Calculated properties

1. monoclinic hafnium oxide (space group P21/c, No. 14), Nb-Si pair (Nb_Hf–Si_Hf): PBE0 (remark: some electrons of Si_Hf(-2) may be the host's own) binding energy (positive if they attract) (Nb_Hf(-1) + Si_Hf(-2) → Nb_Hf–Si_Hf(-3)) -0.23 eV
2. zinc-blende cadmium sulfide, W in an interstitial position: r2SCAN with HSE06 band edges (remark: further charges may be stable) unpaired electrons (charge +4) 2, unpaired electrons (charge +3) 3, unpaired electrons (charge +2) 2
3. beta-zinc pyrophosphate, substitutional Eu on the Zn site: r2SCAN with HSE06 band edges zero phonon line (hole capture at charge 0) 3.36 eV, relaxation energy (hole capture at charge 0) 0.76 eV, mean phonon energy (hole capture at charge 0) 76 meV, lower bound on the Huang Rhys factor (hole capture at charge 0) 10.0, classical barrier to nonradiative capture (hole capture at charge 0) 2.24 eV, emission peak if radiative (hole capture at charge 0) 2.60 eV
4. Co4MgSc5 (space group P4/mmm, No. 123), (001) slab, Mg termination above Sc: r2SCAN work function 3.31 eV
5. AlCa2O3Br (space group P4/nmm, No. 129): r2SCAN+rVV10 exfoliation energy 17.6 meV/Å², exfoliation energy 17 meV/atom, layer ionisation energy 6.79 eV, layer electron affinity 2.21 eV
6. Bi2Sc (space group I4/mmm, No. 139): r2SCAN+rVV10 exfoliation energy 38.9 meV/Å², exfoliation energy 196 meV/atom, layer states at Fermi level 0.59 per eV per atom, layer work function 3.70 eV, layer thickness between outermost nuclei 2.96 Å
7. Ba4Zr3TiO12 (space group I4mm): r2SCAN formation energy -3.54 eV/atom
8. MoWS4 (space group Amm2, No. 38), Mo vacancy: HSE06 (remark: further charges may be stable) transition level above valence band (0/-1) 0.41 eV, transition level below conduction band (0/-1) 1.13 eV, transition level above valence band (-1/-2) 0.83 eV, transition level below conduction band (-1/-2) 0.70 eV, transition level above valence band (-2/-3) 1.42 eV, transition level below conduction band (-2/-3) 0.12 eV
9. VK3O3S (space group P21/m, No. 11), interstitial O: r2SCAN with HSE06 band edges zero phonon line (hole capture at charge -1) 3.06 eV, relaxation energy (hole capture at charge -1) 2.45 eV
10. V3CuO8 (space group P-1, No. 2), (001) slab, O termination above O and V, from the bulk band edges: r2SCAN ionization energy 7.35 eV
11. cubic copper nitride, substitutional Mg on the Cu site, host decomposition products as atomic reservoirs: r2SCAN with HSE06 band edges formation energy with Fermi level in mid gap 0.40 eV
12. Bi2Pt2O7 (bismuth platinate) (space group Fd-3m, No. 227), O vacancy, 8a site at x = 0.12, y = 0.12, z = 0.12, in equilibrium with the competing phases the host would decompose into: r2SCAN with HSE06 band edges (remark: further charges may be stable) formation energy with Fermi level in mid gap 0.20 eV